Computed values

YOI on PbBi2Te4 / r2SCAN+rVV10 / binding energy Eb: 11.56 meV/Å² / interlayer spacing: 3.795 Å / interface dipole potential step: -0.10 eV
PbZrO₃ (001) with a TbMg (100) overlayer / r2SCAN+rVV10 with HSE06 band edges (remark: this method failed a lab check: a barrier's change between two metals on one substrate; 4f levels left out) / electron barrier height: 0.27 eV / hole barrier height: 3.26 eV
a-SiO₁.₇₁N₀.₁₉ on SiGe₃ / r²SCAN (remark: a learned potential made the glass; this method failed its lab check) / volumetric mass density of the gate dielectric: 2.292 g/cc / gate dielectric optical permittivity ε_opt: 2.270
In₀.₉₃₇₅Al₀.₀₆₂₅P/In₀.₆₂₅Al₀.₃₇₅As on InP(001) / HSE06 + spin-orbit coupling / electron barrier from In₀.₉₃₇₅Al₀.₀₆₂₅P into In₀.₆₂₅Al₀.₃₇₅As: -0.036 eV / hole barrier from In₀.₉₃₇₅Al₀.₀₆₂₅P into In₀.₆₂₅Al₀.₃₇₅As: -0.298 eV / calculated band gap of In₀.₉₃₇₅Al₀.₀₆₂₅P: 1.483 eV / calculated band gap of In₀.₆₂₅Al₀.₃₇₅As: 1.149 eV
Hf (0001) on a zinc blende-type BN (110) substrate / r2SCAN+rVV10 (remark: this method failed its lab check) / interfacial cleavage energy: 2.91 J/m2 / work of adhesion Wad (at most 2γ_metal): 2.91 J/m2 / contact angle θ: 70 °
a-Si₀.₇Ta₀.₃O₂.₁₅ on GaN / r²SCAN (remark: a learned potential made the glass) / volumetric mass density of the gate dielectric: 3.648 g/cc / gate dielectric optical permittivity ε_opt: 2.543
film of BeO (10-10) on Pd (100) / r2SCAN+rVV10 (remark: this method missed its lab check) / static dielectric constant κ of the film's parent bulk crystal perpendicular to the interface: 6.71 / optical permittivity ε_opt of the film material (bulk crystal, along the film normal): 2.95
InAs/Al0.0625Ga0.9375Sb on InAs(001) / HSE06 + spin-orbit coupling / electron barrier from InAs into Al₀.₀₆₂₅Ga₀.₉₃₇₅Sb: 0.928 eV / hole barrier from InAs into Al₀.₀₆₂₅Ga₀.₉₃₇₅Sb: -0.576 eV / calculated band gap of InAs: 0.300 eV / calculated band gap of Al₀.₀₆₂₅Ga₀.₉₃₇₅Sb: 0.652 eV